Calculated properties

With HSE, we obtain for La on Hf's site next to Y on Hf's site in monoclinic HfO2 (P21/c) (charge -1, spin 1/2, about C1 symmetry, nucleus: La with 7 O at 2.24 to 2.44 Å, part of the defect, 2.3 Å from the atom with the most spin) (remark: this charge is never the stable one) a N↑ − N↓ in the atom's Voronoi cell of 0.033 electrons, an integrated s spin density inside the atomic PAW sphere of 0.004 electrons, a l = 1 component of the spin population in the atom's PAW sphere of 0.021 electrons, an integrated d spin density inside the atomic PAW sphere of 0.006 electrons and an atomic f spin population ρf (PAW sphere) of 0.004 electrons.